Calculated properties

[r²SCAN on r²SCAN+rVV10 geometries] clean C54-TiSi2(001), surface Ti atom (bonded to 8 Si, and to Cl and Al of the adsorbate; 0.1 Å above the adsorbate-free surface's top heavy atom) beside reacted AlCl3 (inserted into a surface bond), at a coverage of 0.64/nm² (remark: the thin slab distorts; the surface is metastable, as it has a lower form; other products may be lower): ground-state partial charge on Ti from Bader analysis = 1.33 e, final-state partial charge on Ti from Bader analysis, including the charge of the core hole = 0.93 e
[r²SCAN on r²SCAN+rVV10 geometries] bare TiN (100) substrate, surface Ti atom (bonded to 5 N, and to F of the adsorbate; level with the adsorbate-free surface's top heavy atom; Ti-N 2.08 to 2.18 Å, Ti-adsorbate F 2.07 Å; one of 2 alike) beside intact adsorbed WF6, at a coverage of 0.86/nm²: ground-state partial charge on Ti from Bader analysis = 1.84 e, final-state partial charge on Ti from Bader analysis, including the charge of the core hole = 1.48 e